First-principles data

| compound | symmetry | system | theory | result |
|---|---|---|---|---|
| AuCFeY₂ | P4/mmm | - | DFT (r2SCAN) | average interband contribution to Im(ε) in the 800–2500 nm range 22 |
| Ag₅Ca₆ | Immm | - | DFT (r2SCAN) | mean Bader atomic volume of calcium 16.6 Å³; mean Bader atomic volume of silver 39.8 Å³ |
| CsTlTiI6 | P312 | - | r2SCAN+rVV10 | zz component of the Ti electric-field-gradient tensor in its principal axis system -0.34 ×10²¹ V/m²; Ti-site field-gradient asymmetry parameter 0.00; magnitude of e²qQ/h at the Ti site 2.00 MHz; highest nuclear quadrupole resonance frequency of titanium 0.429 MHz; zz component of the I electric-field-gradient tensor in its principal axis system 28.7 ×10²¹ V/m²; I-site field-gradient asymmetry parameter 0.39 |
| Al₈Cu₄Lu | I4/mmm | - | DFT (r2SCAN) | mean Bader atomic volume of lutetium 15.4 Å³; mean Bader atomic volume of copper 18.5 Å³; mean Bader atomic volume of aluminum 12.8 Å³ |
| lutetium dodecaboride | Fm3̄m | - | DFT (r2SCAN) | imaginary part of the interband dielectric function at 0.5 eV 6.7; imaginary part of the interband dielectric function at 0.75 eV 6.4; imaginary part of the interband dielectric function at 1 eV 5.9; imaginary part of the interband dielectric function at 1.25 eV 2.4; imaginary part of the interband dielectric function at 1.5 eV 1.3; imaginary part of the interband dielectric function at 2 eV 4.9 |
| CdMn2TiO6 | R3 | - | r2SCAN+U | electron effective mass m* 3.30 m0 |
| monoclinic FeGeU | - | - | DFT (r2SCAN) | density of states at the Fermi level 0.57 per eV per atom |
| GeNb₁₄Ta | P4/mmm | - | DFT (r2SCAN) | reflectivity at 450 nm 54 %; reflectivity at 550 nm 56 %; reflectivity at 633 nm 64 %; reflectivity at 650 nm 65 % |
| KO₄PbV | Pnma | - | DFT (r2SCAN) | formation energy relative to the convex hull 0.0 meV per atom; atomization energy per atom 5.05 eV atom⁻¹; mass per unit volume 5.32 g/cm^3; formation energy with SOC -2.185 eV atom⁻¹ |
| HgO₆PuRb₂ | C2/m | - | DFT (r2SCAN) | E_form -1.75 eV atom⁻¹ |
| Sc6Ge2SiTe3 | C2/m | - | hybrid DFT (HSE06) | calculated band gap 0.00 eV |
| Sb₂SnTi₄ | I4̄2d | - | DFT (r2SCAN) | zz component of the Sb electric-field-gradient tensor in its principal axis system 3.33 ×10²¹ V/m²; Sb-site field-gradient asymmetry parameter 0.86; magnitude of e²qQ/h at the Sb site 43.8 MHz; highest nuclear quadrupole resonance frequency of antimony 11.8 MHz |
| PdPtScY | Amm2 | - | DFT (r2SCAN) | average net Bader charge per Y atom 1.70 e; average net Bader charge per Sc atom 1.62 e; average net Bader charge per Pd atom -1.44 e; average net Bader charge per Pt atom -1.88 e |
| KNaTe | Pnma | - | r2SCAN+rVV10 | compression modulus 20 GPa |
| Ba₃Cr₂O₉Sb | Ama2 | - | r2SCAN+U | zz component of the Cr electric-field-gradient tensor in its principal axis system -4.86 ×10²¹ V/m²; Cr-site field-gradient asymmetry parameter 0.25; magnitude of e²qQ/h at the Cr site 17.6 MHz; highest nuclear quadrupole resonance frequency of chromium 8.91 MHz; zz component of the Sb electric-field-gradient tensor in its principal axis system -1.33 ×10²¹ V/m²; Sb-site field-gradient asymmetry parameter 0.78 |
| CuGaMn | P6₃/mmc | - | DFT (r2SCAN) | plasma energy ħω_p 3.84 eV; square root of the mean-square Fermi velocity 5.32 ×10⁵ m/s; electrical resistivity times electron MFP 18.8 ×10⁻¹⁶ Ω m²; minimum unscreened plasma frequency 3.48 eV; largest intraband plasma frequency 4.48 eV; figure of merit ρλ along the optimal transport axis 14.1 ×10⁻¹⁶ Ω m² |
| InLi₂Te₄Tl | I4̄ | - | r2SCAN+SOC | SOC-induced split-off energy of the valence band 0.84 eV; spin splitting of the valence band 0.00 meV; valence-band spin-splitting strength αv 0.10 eV Å; conduction-band spin splitting Δc 11 meV; conduction-band spin-splitting coefficient α 0.38 eV Å |
| ErO₂TeY | P2₁/m | - | DFT (r2SCAN) | shortest Er–O distance 2.19 angstrom; shortest Y–O distance 2.24 angstrom; shortest Er–Te distance 3.14 angstrom |
| Au₅Sn₂Sr₂ | C2/m | - | DFT (r2SCAN) | real part of the relative permittivity at 633 nm -7.1; imaginary relative permittivity (2nk) at 633 nm 17 |
| GaHf₂Pt₉ | P4/mmm | - | DFT (r2SCAN) | elastic stiffness constant C11 337 GPa; elastic stiffness constant C12 199 GPa; elastic stiffness constant C13 197 GPa; elastic stiffness constant C33 333 GPa; elastic stiffness constant C44 116 GPa; elastic stiffness constant C66 122 GPa |
| AsBa₂PbSb | P2₁/m | 121Sb nuclear gamma resonance (NGR) spectrum | r2SCAN+rVV10 | Sb IS vs. InSb -0.14 mm/s; signed quadrupole coupling constant (QCC) of Sb 14.33 mm/s; zz component of the Sb electric-field-gradient tensor in its principal axis system -32.7 ×10²¹ V/m²; Sb-site field-gradient asymmetry parameter 0.49 |
| Ti5O8 | P1 | - | r2SCAN+U | mn* at 7° to the bc-plane normal 9.1 m0; electron effective mass in a direction tilted 9 degrees from the c axis 25 m0; electron effective mass m* along a direction tilted 9° from the reciprocal axis b* 27 m0 |
| Ag3P2O7 | Imma | - | DFT (r2SCAN) | total magnetic moment per atom 0.00 μB/atom |
| K2Sr2NpO6 | C2/m | - | r2SCAN shifted to the HSE06 gap | lowest photon energy with direct absorption coefficient α_dir ≥ 1 μm⁻¹ 5.36 eV; calculated E_onset − Eg 1.03 eV; lowest photon energy with direct absorption coefficient α_dir ≥ 10 μm⁻¹ 5.45 eV; direct-transition absorption coefficient α(589 nm) 0.00 per μm; photovoltaic efficiency limit of a 0.5 μm film from direct optical transitions 0.0 % |